DFT results

Hg4ZnTe5 [R3m] was studied in PET-MAD-S 1.6 (machine-learned potential), where its volume equals 34.1 Å³ per atom. In₂HfSiO₇ [No. 8] was studied in SevenNet-l3i5 (machine-learned potential), where its volume equals 14.0 Å³ per atom. Within DFT-PBE, titanium monosilicide (TiSi) [No. 65] is found to have a volume of 14.6 Å³ per atom. 1T-zirconium diselenide [No. 164] was studied in rev-vdW-DF2, where its volume equals 25.1 Å³ per atom. Within DFT-PBEsol, MnZnO₂ [No. 156] (spins ferromagnetic) is found to have a volume of 12.5 Å³ per atom. La₅YO₉ [No. 156] (+0.75% biaxial strain in the (11-20) plane) was studied in MACE-MPA-0 (machine-learned potential), where its volume equals 16.2 Å³ per atom. Within PET-OMat-S+D3(BJ) (machine-learned potential), Zn₄SSe₂Te [No. 6] is found to have a volume of 23.1 Å³ per atom. Within CHGNet 0.3.0 (machine-learned potential), YZrS2 [R-3m] (at 6 GPa) is found to have a volume of 18.4 Å³ per atom.